{"formula": "HfZrGe2", "sg": "Pmc21", "case": "As substituting for Ge (next to 2 Ge, 4 Hf and 3 Zr), 1 in 16", "xc": "r2SCAN meta-GGA", "energy of substitution [eV]": -0.1}
{"formula": "Ru3CoNi2Al6", "sg": "Amm2", "case": "Pd-for-Ru substitution (next to 8 Al, 2 Co, 1 Ni and 3 Ru), 1/6 substitution", "xc": "DFT (PBEsol)", "energy of substitution [eV]": -0.5}
{"formula": "β-InSe", "case": "Sr-for-In substitution, 1/16 substitution", "xc": "DFT-LDA", "remark": "doubtful: it includes the strain energy of another functional's geometry", "energy of substitution [eV]": -0.5}
{"formula": "RuSn2", "sg": "I4/mcm", "case": "Au-for-Sn substitution, 1/16 substitution", "xc": "HSE06 hybrid DFT", "energy of substitution [eV]": 1.0}
{"formula": "güggenite (MgCu2O3)", "case": "F-for-O substitution (4-fold site), 1/24 substitution", "xc": "DFT (PBEsol)", "energy of substitution [eV]": -0.6}
{"formula": "In2GaAlSb4", "sg": "P-4m2", "case": "Cd-for-In substitution (site 2 of 3), 1/8 substitution", "xc": "r2SCAN meta-GGA", "energy of substitution [eV]": 0.6}
{"formula": "tetragonal Pt3Al", "sg": "P4/mbm", "case": "Si-for-Pt substitution (site 3 of 3), 1/24 substitution", "xc": "r2SCAN meta-GGA", "energy of substitution [eV]": -0.7}
{"formula": "La3AlN", "sg": "R-3m", "case": "O substituting for N, 1 in 7", "xc": "r2SCAN meta-GGA", "energy of substitution [eV]": -3.1}
{"formula": "Mg5Pd", "sg": "P31m", "case": "Ni-for-Pd substitution, 1/12 substitution", "xc": "DFT (PBEsol)", "energy of substitution [eV]": 1.5}
{"formula": "Sr2Ni4SnAs3", "sg": "P-4m2", "case": "Bi-for-Sn substitution, 1/4 substitution", "xc": "DFT (PBEsol)", "energy of substitution [eV]": 0.6}
{"formula": "W3MoS7Se", "sg": "Pm", "case": "Br-for-S substitution (site 6 of 7), 1/28 substitution", "xc": "MS-B86bl", "remark": "doubtful: it includes the strain energy of another functional's geometry", "energy of substitution [eV]": 2.4}
{"formula": "AgCu2PS4", "sg": "Pmn21", "case": "Br-for-S substitution (site 1 of 3), 1/16 substitution", "xc": "r2SCAN meta-GGA", "energy of substitution [eV]": 0.9}